We ran r2SCAN+rVV10 on one Pd atom on suspended single-layer 1H-WSe<sub>2</sub> containing one W vacancy (remark: this method missed its lab check) and found that its binding energy (at its deepest site, against the free atom, positive if bound) is 6.35 eV, its energy relative to the free atom (at the transition state for passing through) is -6.31 eV, its energy relative to bulk Pd (at its deepest site) is -1.91 eV, its energy relative to bulk Pd (at the transition state for passing through) is -1.87 eV, its energy relative to an adatom on the pristine sheet (at its deepest site) is -4.10 eV and its energy relative to an adatom on the pristine sheet (at the transition state for passing through) is -4.05 eV. We ran RPBE on r2SCAN+rVV10 geometries on an isolated Ag atom on suspended defect-free single-layer h-BN, strained 2% biaxially in tension (remark: the same calculation in r2SCAN+rVV10 missed its lab check) and found that its binding energy (at its deepest site, against the free atom, positive if bound) is -0.21 eV and its energy relative to the free atom (at the transition state for passing through) is 8.97 eV. We ran RPBE on rescaled r2SCAN geometries on the Mn_Cu + C_i defect complex in Cu (Fm-3m, #225) (separated by 3.08 Å, 3 host atoms adjacent to both, 6 Cu around C, 108-site supercell) (remark: not checked against measurements) and found that its binding energy (positive if they attract) is 0.031 eV. We ran RPBE on r2SCAN+rVV10 geometries on one Sb atom on free-standing monolayer h-BN with a single B vacancy whose 3 rim atoms are replaced by O (remark: the same calculation in r2SCAN+rVV10 missed its lab check) and found that its binding energy (at its deepest site, against the free atom, positive if bound) is -0.11 eV, its energy relative to the free atom (at the transition state for passing through) is 5.16 eV, its energy relative to an adatom on the pristine sheet (at its deepest site) is 0.00 eV and its energy relative to an adatom on the pristine sheet (at the transition state for passing through) is 5.05 eV. When single In atom on freestanding pristine monolayer 1H-MoS<sub>2</sub> is calculated with r2SCAN+rVV10 (remark: this method missed its lab check), the binding energy (at its deepest site, against the free atom, positive if bound) is 1.40 eV, the energy relative to the free atom (at the transition state for passing through) is 5.47 eV, the energy relative to bulk In (at its deepest site) is 1.24 eV and the energy relative to bulk In (at the transition state for passing through) is 8.12 eV. We ran RPBE on rev-vdW-DF2 geometries on one iron atom on free-standing monolayer 1H-TaS<sub>2</sub> with oxygen in place of one sulfur of the upper face (remark: the same calculation in r2SCAN+rVV10 missed its lab check) and found that its binding energy (at its deepest site, against the free atom, positive if bound) is 3.60 eV and its energy relative to an adatom on the pristine sheet (at its deepest site) is -0.05 eV. We ran rev-vdW-DF2 on r2SCAN+rVV10 geometries on single Nb atom on free-standing graphene with a six-atom vacancy (one ring removed) whose 6 edge atoms are substituted by O (remark: the same calculation in r2SCAN+rVV10 missed its lab check) and found that its binding energy (at its deepest site, against the free atom, positive if bound) is 1.62 eV and its energy relative to an adatom on the pristine sheet (at its deepest site) is -0.15 eV. We ran RPBE on r2SCAN+rVV10 geometries on one Cu atom on free-standing monolayer 1H-MoS2 with one S vacancy in the upper face, at 6% biaxial tension (remark: the same calculation in r2SCAN+rVV10 missed its lab check) and found that its binding energy (at its deepest site, against the free atom, positive if bound) is 2.96 eV, its energy relative to the free atom (at the transition state for passing through) is -1.07 eV, its energy relative to an adatom on the pristine sheet (at its deepest site) is -1.59 eV and its energy relative to an adatom on the pristine sheet (at the transition state for passing through) is 0.30 eV. When single W atom on freestanding pristine monolayer 1H-WSe<sub>2</sub> is calculated with rev-vdW-DF2 on r2SCAN+rVV10 geometries (remark: the same calculation in r2SCAN+rVV10 missed its lab check; a lower state that displaces an atom of the sheet isn't counted), the binding energy (at its deepest site, against the free atom, positive if bound) is 3.07 eV. We ran rev-vdW-DF2 on r2SCAN+rVV10 geometries on lone iron atom on a free-standing one-layer 1H-MoS<sub>2</sub> membrane with one missing S atom in the top face (remark: the same calculation in r2SCAN+rVV10 missed its lab check) and found that its binding energy (at its deepest site, against the free atom, positive if bound) is 3.67 eV, its energy relative to the free atom (at the transition state for passing through) is -0.73 eV, its energy relative to an adatom on the pristine sheet (at its deepest site) is -1.38 eV and its energy relative to an adatom on the pristine sheet (at the transition state for passing through) is 1.56 eV. When lone antimony atom on a free-standing one-layer 1H-MoS<sub>2</sub> membrane with one missing S atom in the top face is calculated with HSE06+rVV10 on r2SCAN+rVV10 geometries (remark: the same calculation in r2SCAN+rVV10 missed its lab check), the binding energy (at its deepest site, against the free atom, positive if bound) is 3.69 eV, the energy relative to the free atom (at the transition state for passing through) is 3.92 eV, the energy relative to an adatom on the pristine sheet (at its deepest site) is -3.38 eV and the energy relative to an adatom on the pristine sheet (at the transition state for passing through) is 4.22 eV. We ran RPBE on r2SCAN+rVV10 geometries on one V atom on a free-standing pristine PtS<sub>2</sub> monolayer with the octahedral 1T structure (remark: the same calculation in r2SCAN+rVV10 missed its lab check) and found that its binding energy (at its deepest site, against the free atom, positive if bound) is 4.44 eV and its energy relative to the free atom (at the transition state for passing through) is -2.56 eV. We ran HSE06+rVV10 on r2SCAN+rVV10 geometries on one Cr atom on free-standing pristine monolayer 1T-ZrS2 (remark: the same calculation in r2SCAN+rVV10 missed its lab check) and found that its binding energy (at its deepest site, against the free atom, positive if bound) is 2.50 eV. We ran r2SCAN+rVV10 on a single Mg atom on free-standing graphene with a divacancy, 4 rim atoms replaced by N and O in turn (remark: this method missed its lab check) and found that its binding energy (at its deepest site, against the free atom, positive if bound) is 3.48 eV, its energy relative to bulk Mg (at its deepest site) is -1.67 eV and its energy relative to an adatom on the pristine sheet (at its deepest site) is -3.34 eV. We ran RPBE on r2SCAN+rVV10 geometries on Ag adatom on suspended single-layer 1H-MoS<sub>2</sub> with a single Nb_Mo substitution (remark: the same calculation in r2SCAN+rVV10 missed its lab check) and found that its binding energy (at its deepest site, against the free atom, positive if bound) is 1.39 eV, its energy relative to the free atom (at the transition state for passing through) is 6.06 eV, its energy relative to an adatom on the pristine sheet (at its deepest site) is -1.23 eV and its energy relative to an adatom on the pristine sheet (at the transition state for passing through) is 6.21 eV. When the H-N interstitial pair in CuAl<sub>2</sub> (I4/mcm, #140) (theta-phase structure, 96 sites per supercell, 1.03 Å from each other, 2 bridging host atoms, aluminum coordination 3-fold at H and 3-fold at N) is calculated with RPBE on rescaled r2SCAN geometries (remark: not checked against measurements), the binding energy (positive if they attract) is -0.933 eV.